Simulation summary

Compound & Symmetry & System & Method & Remark & Result \\
\hline
Mo & Im-3m & in compression along [111], other stresses relaxed & DFT-r2SCAN & - & (V − V$_0$)/V$_0$ at 0.8% strain in compression -0.3 %; (V − V$_0$)/V$_0$ at 2% strain in compression -0.7 %; (V − V$_0$)/V$_0$ at 4% strain in compression -1.4 %; (V − V$_0$)/V$_0$ at 6% strain in compression -2.1 %; (V − V$_0$)/V$_0$ at 8% strain in compression -2.9 %; (V − V$_0$)/V$_0$ at 10% strain in compression -3.6 % \\
Al & Fm$\bar{3}$m & in compression along [110], other stresses relaxed & DFT-r2SCAN & - & (V − V$_0$)/V$_0$ at 12% strain in compression -5.1 % \\
NiAl & Pm-3m & under a constant hydrostatic pressure of 8 GPa, in shear on (110) along [001], other stresses relaxed, stress and strain counted from the hydrostatic state & DFT-r2SCAN & - & shear-induced dilatation at 1.4% shear strain 0.0 %; shear-induced dilatation at 3.5% shear strain 0.1 %; shear-induced dilatation at 7% shear strain 0.4 %; shear-induced dilatation at 10.5% shear strain 0.8 %; shear-induced dilatation at 14% shear strain 1.3 %; shear-induced dilatation at 17.5% shear strain 2.0 % \\
SiO$_2$ & P3$_1$21 & α-quartz structure, in tension along [10-1-1], other stresses relaxed & DFT-r2SCAN & the indices depend on the axes' setting, which may be turned 180° about c from the usual one; past the peak, where the crystal may have given way & volume change at 5% tensile strain 6.5 % \\
Si & Fd-3m & in biaxial tension in (111), equal strains in the plane, free along its normal & DFT-r2SCAN & - & volume strain ε$_V$ at 0.8% in-plane biaxial strain 1.3 %; volume strain ε$_V$ at 2% in-plane biaxial strain 3.2 %; volume strain ε$_V$ at 4% in-plane biaxial strain 6.6 %; volume strain ε$_V$ at 6% in-plane biaxial strain 10.1 %; volume strain ε$_V$ at 8% in-plane biaxial strain 13.7 %; volume strain ε$_V$ at 10% in-plane biaxial strain 17.4 % \\
GaAs & F-43m & under a constant hydrostatic pressure of 8 GPa, in tension along [100], other stresses relaxed, stress and strain counted from the hydrostatic state & DFT-r2SCAN & past the first instability in r2SCAN & volume change at 27.5% tensile strain 10.5 %; volume change at 28.7% tensile strain 10.7 %; volume change at 30% tensile strain 10.8 %; volume change at 32.5% tensile strain 9.8 % \\
C & Fd-3m & in compression along [111], other stresses relaxed & DFT-r2SCAN & - & (V − V$_0$)/V$_0$ at 0.8% strain in compression -0.7 %; (V − V$_0$)/V$_0$ at 2% strain in compression -1.8 %; (V − V$_0$)/V$_0$ at 4% strain in compression -3.6 %; (V − V$_0$)/V$_0$ at 6% strain in compression -5.3 %; (V − V$_0$)/V$_0$ at 8% strain in compression -7.0 %; (V − V$_0$)/V$_0$ at 10% strain in compression -8.7 % \\
GaN & P6$_3$mc & wurtzite structure, in compression along [2-1-10], other stresses relaxed & DFT-r2SCAN & past the first instability in r2SCAN & (V − V$_0$)/V$_0$ at 16% strain in compression -10.0 %; (V − V$_0$)/V$_0$ at 18% strain in compression -11.5 %; (V − V$_0$)/V$_0$ at 20% strain in compression -13.1 %; (V − V$_0$)/V$_0$ at 22% strain in compression -14.6 %; (V − V$_0$)/V$_0$ at 24% strain in compression -16.1 %; (V − V$_0$)/V$_0$ at 26% strain in compression -17.4 % \\
MoSi$_2$ & I4/mmm & C11b structure, in shear on (001) along [110], other stresses relaxed & DFT-r2SCAN & - & shear-induced dilatation at 21% shear strain 3.3 %; shear-induced dilatation at 24.5% shear strain 4.6 %; shear-induced dilatation at 26.2% shear strain 5.4 %; shear-induced dilatation at 28% shear strain 7.1 % \\
AlN & P6$_3$mc & periodically ordered alloy containing 1 Ca_Al per 8 Al lattice sites, wurtzite structure, neutral Al7CaN8 cell of symmetry Cm, in tension along [0001], other stresses relaxed & DFT-r2SCAN & the cell distorts with no load, and only one orientation of that was followed & volume change at 1% tensile strain 0.6 %; volume change at 2.5% tensile strain 1.5 %; volume change at 5% tensile strain 3.0 %; volume change at 7.5% tensile strain 4.7 %; volume change at 10% tensile strain 6.5 %; volume change at 11.7% tensile strain 7.9 % \\
Ru & P6$_3$/mmc & in compression along [2-1-10], other stresses relaxed & DFT-r2SCAN & - & (V − V$_0$)/V$_0$ at 0.8% strain in compression -0.4 %; (V − V$_0$)/V$_0$ at 2% strain in compression -1.1 %; (V − V$_0$)/V$_0$ at 4% strain in compression -2.2 %; (V − V$_0$)/V$_0$ at 6% strain in compression -3.2 %; (V − V$_0$)/V$_0$ at 8% strain in compression -4.2 %; (V − V$_0$)/V$_0$ at 10% strain in compression -5.1 % \\
Ta & Im$\bar{3}$m & in biaxial tension in (110), equal strains in the plane, free along its normal & DFT-r2SCAN & - & volume strain ε$_V$ at 0.8% in-plane biaxial strain 0.7 %; volume strain ε$_V$ at 2% in-plane biaxial strain 1.8 %; volume strain ε$_V$ at 4% in-plane biaxial strain 3.2 %; volume strain ε$_V$ at 6% in-plane biaxial strain 4.4 % \\
Ir & Fm$\bar{3}$m & in compression along [111], other stresses relaxed & DFT-r2SCAN & - & (V − V$_0$)/V$_0$ at 0.8% strain in compression -0.5 %; (V − V$_0$)/V$_0$ at 2% strain in compression -1.1 %; (V − V$_0$)/V$_0$ at 4% strain in compression -2.2 %; (V − V$_0$)/V$_0$ at 6% strain in compression -3.0 %; (V − V$_0$)/V$_0$ at 8% strain in compression -3.7 % \\
CoSi$_2$ & Fm$\bar{3}$m & fluorite-type structure, under a constant hydrostatic pressure of 4 GPa, in tension along [111], other stresses relaxed, stress and strain counted from the hydrostatic state & DFT-r2SCAN & - & volume change at 1% tensile strain 0.4 %; volume change at 2.5% tensile strain 1.0 %; volume change at 5% tensile strain 2.0 %; volume change at 7.5% tensile strain 2.7 %; volume change at 8.8% tensile strain 3.0 % \\
InSb & F$\bar{4}$3m & in tension along [100], other stresses relaxed & DFT-r2SCAN & - & volume change at 1% tensile strain 0.3 %; volume change at 2.5% tensile strain 0.8 %; volume change at 5% tensile strain 1.7 %; volume change at 7.5% tensile strain 2.6 %; volume change at 10% tensile strain 3.6 %; volume change at 12.5% tensile strain 4.7 % \\
CdTe & F-43m & in tension along [111], other stresses relaxed & DFT-r2SCAN & - & volume change at 1% tensile strain 0.4 %; volume change at 2.5% tensile strain 1.1 %; volume change at 5% tensile strain 2.2 %; volume change at 7.5% tensile strain 3.4 %; volume change at 10% tensile strain 4.8 %; volume change at 12.5% tensile strain 6.3 % \\
CeO$_2$ & Fm$\bar{3}$m & fluorite-type structure, in shear on (001) along [110], other stresses relaxed & DFT-r2SCAN & - & shear-induced dilatation at 1.4% shear strain 0.0 %; shear-induced dilatation at 3.5% shear strain 0.1 %; shear-induced dilatation at 7% shear strain 0.3 %; shear-induced dilatation at 10.5% shear strain 0.8 %; shear-induced dilatation at 14% shear strain 1.3 %; shear-induced dilatation at 17.5% shear strain 2.1 % \\
Ge & Fd$\bar{3}$m & under a constant hydrostatic pressure of 4 GPa, in shear on (111) along [11-2], other stresses relaxed, stress and strain counted from the hydrostatic state & DFT-r2SCAN & - & shear-induced dilatation at 21% shear strain -1.0 %; shear-induced dilatation at 24.5% shear strain -1.4 %; shear-induced dilatation at 28% shear strain -1.9 %; shear-induced dilatation at 31.5% shear strain -2.5 %; shear-induced dilatation at 35% shear strain -3.3 % \\
La2O3 & P-3m1 & A-type structure, in tension along [0001], other stresses relaxed & DFT-r2SCAN & - & volume change at 15% tensile strain 8.2 %; volume change at 16.2% tensile strain 9.0 %; volume change at 17.5% tensile strain 9.9 % \\
Rh & Fm$\bar{3}$m & under a constant hydrostatic tension of 2 GPa, in shear on (111) along [11-2], other stresses relaxed, stress and strain counted from the hydrostatic state & DFT-r2SCAN & - & shear-induced dilatation at 1.4% shear strain 0.0 %; shear-induced dilatation at 3.5% shear strain 0.1 %; shear-induced dilatation at 7% shear strain 0.3 %; shear-induced dilatation at 10.5% shear strain 0.5 %; shear-induced dilatation at 12.2% shear strain 0.7 %; shear-induced dilatation at 14% shear strain 0.9 % \\
In & I4/mmm & body-centred tetragonal structure, in tension along [100], other stresses relaxed & DFT-r2SCAN & in r2SCAN the structure is unstable, or nearly so, even before it's strained & volume change at 1% tensile strain 0.1 %; volume change at 1.75% tensile strain 0.2 %; volume change at 2.1% tensile strain 0.2 %; volume change at 2.5% tensile strain 0.2 % \\
PtAl$_2$ & Fm$\bar{3}$m & fluorite-type structure, in tension along [110], other stresses relaxed & DFT-r2SCAN & - & volume change at 15% tensile strain 7.7 %; volume change at 17.5% tensile strain 9.5 % \\